Computed values

formula & case & functional & remark & result \\
\hline
oxygen vacancy close to the interface between amorphous SiO2 and (-201) β-Ga2O3 & 5.1 Å into the amorphous SiO2 from interface 1, total charge 0, reaction: Si-Si + H2O → Si-OH + H-Si & RPBE & one path at one site in one model; an end point may not be fully relaxed; the path dips below its end; not checked against measurements & reverse activation energy 2.07 eV; energy change of the reaction (products minus reactants) -1.16 eV \\
interstitial hydrogen within the layer of free-standing single-layer 1T-ZrSe2 & - & rev-vdW-DF2 & a further charge may be stable & stable charge state at midgap Fermi level -1 e \\
pristine AlN(10-10) & surface N atom (bonded to 3 Al, and to Ge of the adsorbate; level with the adsorbate-free surface's top heavy atom) beside reacted GeH4 (split into GeH3 (on N) and H (on Al)), adsorbed at an areal density of 1.08/nm² & r2SCAN ΔSCF on r2SCAN+rVV10 geometries & its lab check passed, but had no case like this; other products may be lower & N 1s core-level binding energy (CLBE, from the surface's pre-adsorption vacuum level, aligned to one measured peak) 402.04 eV; XPS chemical shift of N 1s from the substrate component 0.93 eV; initial-state component of the N 1s binding energy shift with respect to the substrate line 0.78 eV; N 1s core-level shift from the substrate line (final-state part only) 0.15 eV \\
bulk GaSb (F-43m) in which 1.56% of the gallium sites are occupied by beryllium (impurity density 2.7×10²⁰ cm⁻³) & periodic doping, neutral charge state, lattice vectors held at pristine r2SCAN+rVV10 values, SOC off & r2SCAN & not checked against measurements & Fermi level position below the VBM in a rigid-band model of the undoped host with the same number of holes 0.163 eV; N(EF) of the undoped host with rigid bands at the same hole concentration 2.6e+21 per eV per cm³ \\
isolated Pt adatom on Al(111) at an A step (square microfacet) & - & r2SCAN+rVV10 & this method missed its lab check on metal adatoms; one such structure, met by chance & adsorption energy vs. the gas-phase atom in the incorporated or restructured geometry -7.981 eV \\
amorphous GaZnO_x (Ga/Zn = 2/1) & O atom (bonded to 3 Ga; 2.53 Å from the defect) at an O vacancy holding two H (charge 0; as two H on metals; the missing O was bonded to 3 Ga; nearest metals Ga at 1.8 Å, Ga at 2.1 Å, Ga at 2.2 Å, Zn at 3.4 Å and Ga at 3.5 Å) & r2SCAN & not checked against measurements; a learned potential made the glass; with the core hole its sign may differ & O 1s binding energy shift without final-state effects, relative to the O average in the defect-free film 0.70 eV; O 1s BE shift (initial state only, same atom, defective minus pristine) -0.04 eV \\
POF3/Pt(111) adsorption system & - & rev-vdW-DF2 & this method missed its lab check & ΔE_ads (negative for stable adsorption) -0.30 eV; energy of formation from H2O(g), PH3(g), HF(g) and H2(g) -2.04 eV \\
the aqueous cleavage of the Si-O bond of Si(C6H5)(OH)2-OSiH3 (a cluster model of a low-k film or a silane's monolayer) by H3PO4 & 3 further explicit waters, etchant at 1 mol/L, an alternative to the lowest path found, associative path & PBE0-D3(BJ)/SMD//B3LYP-D4 & this method missed its lab check & Δ‡G at 25 °C (greatest increase from the reactants or any preceding local minimum) 77.4 kJ/mol \\
the aqueous conversion of [Sc(C3H2O4)(OH)(H2O)4] (pentagonal bipyramidal, singlet, ligand bound by 2 carboxyl O) to [Sc(C3H2O4)(OH)(H2O)3] (octahedral, singlet, ligand bound by 2 carboxyl O) & balanced by liquid water; ligand, in any protonation state: malonate & r2SCAN-D4/SMD//B3LYP-D4 with no outer waters & not checked against measurements & standard-state Gibbs free energy change (25 °C) -7.3 kJ/mol \\
initially clean Mo(110) surface with H at a coverage of 14.3 × 10¹⁴ cm⁻² & recoil ejection of H from the surface, outermost H atom with 3 H-Mo bonds to the surface, recoil along the outward surface normal, 0.84 nm² cell, 0 K & r2SCAN & this method missed its lab check on differences between elements' cohesive energies & neutral H removal energy at frozen geometry 3.16 eV \\
pristine (001) facet of m-HfO2 & surface Hf atom (bonded to 6 O and H; 1.2 Å below the adsorbate-free surface's top heavy atom) beside intact adsorbed Si2H6, adsorbed at an areal density of 0.95/nm² & PBEsol ΔSCF on r2SCAN+rVV10 geometries & its lab check passed, but had no case like this; the surface is metastable, as it has a lower form; at best metastable, as a reacted form is lower; a bond of the surface opens; less sure for a transition metal in a compound & XPS chemical shift of Hf 4f7/2 from the substrate component 0.01 eV \\
ruthenocene adsorbed on bare TaC (100) & 0.78 intact molecules per nm² & vdW-DF2 & partly dissociated, with a bond stretched by over 18% & shortest Ru(adsorbate)-Ta(surface) bond length 2.81 Å \\
C dangling bond (backed by three C, a C on a Si site of the top layer) with added NH2 near the interface of SiO2 on the polar faces of 4H-SiC (model 4) & 1.1 Å from the SiO2/4H-SiC(0001) Si-face interface (interface 1), on the 4H-SiC side & r2SCAN & one site in one model; the site was built around H, so may be tight; a lower structure may be missing; its depth differs with its charge; not checked against measurements & NH2-radical binding energy (bound if >0), q = 0 before and after binding 3.22 eV; binding energy (positive if bound) relative to a free NH2 radical (Fermi level at mid-gap of 4H-SiC) 3.22 eV; binding energy (positive if bound) relative to a free NH2 radical (Fermi level at the CBM of 4H-SiC) 3.22 eV \\
aqueous cleavage of the Ge-O bond of Ge(GeH3)(OH)2-OGeH3 (a cluster model of germanium's native oxide) by H2O2 (keeping its O-O bond) & 3 extra explicit H2O, [etchant] = 1 M, associative pathway & B3LYP-D4/C-PCM & this method missed its lab check & ΔG at 25 °C from the lower to the upper of the two points defining the ωB97M-V barrier 73.5 kJ/mol \\
amorphous GaZnO_x (Ga/Zn = 1/2) & O atom (bonded to 1 Ga and 3 Zn; 3.25 Å from the defect) at interstitial H (charge +1; as a hydroxyl; nearest metals Zn at 2.2 Å, Ga at 2.5 Å, Zn at 2.5 Å, Zn at 2.9 Å and Ga at 3.0 Å) & r2SCAN & not checked against measurements; a learned potential made the glass; without the cell's charged background, about 0.2 eV higher per unit of positive charge; with the core hole its sign may differ & O 1s binding energy shift without final-state effects, relative to the O average in the defect-free film 0.19 eV; O 1s BE shift (initial state only, same atom, defective minus pristine) 0.56 eV \\
zircon-type O4SiZr & P–P defect pair (P_Si–P_Si), charge +1, spin 1/2, about Cs symmetry, nucleus: O with 1 Si at 1.61 Å and 2 Zr at 2.19 to 2.21 Å, 2.21 Å from the atom with the most spin, mean of 2 alike & HSE06 & this charge is never the stable one & ¹⁷O HFC principal value Aii (lowest in magnitude) 1.71 MHz; intermediate-magnitude principal value of the ¹⁷O hyperfine tensor 7.71 MHz; largest-magnitude principal value of the ¹⁷O hyperfine tensor 8.19 MHz; core-polarisation term of the isotropic ¹⁷O HFCC 0.78 MHz \\
amorphous GaZnO_x (Ga/Zn = 5/1) & Ga atom (bonded to 4 O; 2.73 Å from the defect) at interstitial H (charge +1; as a hydroxyl; nearest metals Ga at 2.3 Å, Zn at 2.3 Å, Ga at 2.6 Å, Ga at 2.7 Å and Ga at 2.8 Å) & HSE06 on r2SCAN geometries & such values missed their lab check; a learned potential made the glass; includes a lasting rearrangement of the glass & ⁷¹Ga NMR quadrupolar coupling parameter C_Q 26.9 MHz \\
O_i in amorphous InGaZnO4 generated with a cooling rate of 3 K/ps & - & HISS & a learned potential made the glass; not checked against measurements; it may sooner change its charge at most sites; a lower hop is often missed & standard deviation over sites of the lowest single-hop barrier (charge 0, the O-O bond passes to another pair of O) 0.30 eV \\
N on O's site with added H near the interface of amorphous Al2O3 on amorphous InGaZnO4 & 2.5 Å into the amorphous InGaZnO4 from interface 1 & HSE06 & one site in one model; includes a wider rearrangement of the stack; the passivant doesn't stay bonded at the defect; an unsure charge correction; not checked against measurements & dissociation energy for release of a free H atom, defect charge q = +4 in both initial and final states 2.71 eV; binding energy of H relative to a free H atom (positive if bound), Fermi level at the VBM of amorphous InGaZnO4 5.33 eV; binding energy with respect to atomic H (positive = exothermic binding) at EF = EV + Eg/2 of amorphous InGaZnO4 4.02 eV \\
*CH3NH → *CH3 + *NH on the Al-terminated (10-11) facet of Ni2Al3 & - & rev-vdW-DF2 & this method missed its lab check & Ea from the adsorbed reactant 2.20 eV \\
polar orthorhombic ZrO2 (space group 29) with cation-site Sr at 6.25% and compensating O vacancies on 3.12% of the O sublattice & coherent with the (001) plane of the polar phase at 0% biaxial strain, in its own most stable orientation, one SQS supercell (Zr30Sr2O62) & PBEsol & not checked against measurements & energy difference from the polar Pca2_1 film, E − E_film(Pca2_1) 0.0 meV per formula unit \\
H/Si(111) (initially one H atop each surface Si) with 5.2 × 10¹⁴ cm⁻² of the H replaced by Br & recoil ejection of SiBr from the surface, kick along the outward normal to the group SiBr as a whole, which has 3 Si-Si bonds to the surface and whose Si lies 2.23 Å below the highest atom, 1.15 nm² cell at 0 K, one trajectory after a recoil of 16.42 eV, the departing fragment being the kicked atoms with any ligands that hung on them, less any that have broken away & r2SCAN molecular dynamics & - & fragment rise at 9.63 fs 0.52 Å; fragment rise at 19.78 fs 1.03 Å; fragment rise at 30.3 fs 1.53 Å; fragment rise at 41.35 fs 2.00 Å; fragment rise at 54.94 fs 2.55 Å; fragment rise at 67.28 fs 3.02 Å \\
gas-phase formation of Ti(CH3)4 and Al(CH3)2I from Ti(CH3)3I and Al(CH3)3 via ligand exchange & - & PW6B95-D3(BJ)//ωB97X-D3(BJ) & not checked against measurements & enthalpy of reaction at 298 K 30.6 kJ/mol \\
a free-standing (-111) film of 6 cation layers cut from monoclinic (P21/c) Hf0.5Zr0.5O2 & Hf and Zr in alternate planes, with 2 H2O taken up on each face, doped with 2 Gd for Hf and 1 O vacancy per 44 Å² cell, dopants in the outermost cation layer at the face with the higher vacuum level before doping & r2SCAN+rVV10 & not checked against measurements & average effective coordination number of Gd 6.0; average nearest-neighbor bond length of Gd 2.290 Å; mean Bader charge qB of gadolinium 2.11 e; minimum Gd–Gd separation 3.61 Å; nearest oxygen vacancy–gadolinium distance 3.76 Å; average change in host bond vectors far from the dopant sites 0.01 Å \\